First-principles data

Ca9Ni (space group P-3m1) | PBE | volume 38.6 Å³ per atom
UPtSi (space group Pnma), no spin | r2SCAN | volume 18.3 Å³ per atom
La2NiPtO6 (space group R-3) | r2SCAN+U | volume 12.4 Å³ per atom
LiCuGe3Te4 (space group R3m) | HSE06 | calculated band gap 0.99 eV
In3SbAs2 (space group Imm2) | r2SCAN | volume 30.6 Å³ per atom
MgMnCrO4 (space group C2/c), element: Mg | r2SCAN+U | calculated band gap with all the Mg removed 0.00 eV
Na2Au2Si (space group Fdd2) | r2SCAN | net magnetic moment 0.00 μB per atom
Li2CaCrO4 (space group I-42m) | r2SCAN+U | formation energy -2.47 eV per atom
Na2AgF6 (space group P2_1/c) | r2SCAN+rVV10 | energy to give off F2 0.16 eV per molecule | mass that the first step gives off as F2 7.1 %
Y8P3I8 (space group P-3m1) | r2SCAN+rVV10 | calculated band gap 0.00 eV
TiFe3Co4 (space group P4/mmm) | r2SCAN | formation energy -0.24 eV per atom
Cs3BiSe3 (space group P2_13) | r2SCAN+rVV10 | formation energy -1.15 eV per atom
Rb2PdI5 (space group C2/m) | HSE06 | calculated least direct gap 0.89 eV
CsReCl4 (space group P4/mmm) | r2SCAN+rVV10 | volume 38.3 Å³ per atom
CsFeTi2Te2 (space group P4/mmm) | r2SCAN | formation energy -0.35 eV per atom
Be2(SO4)F2 (space group C2) | PBE | volume 11.3 Å³ per atom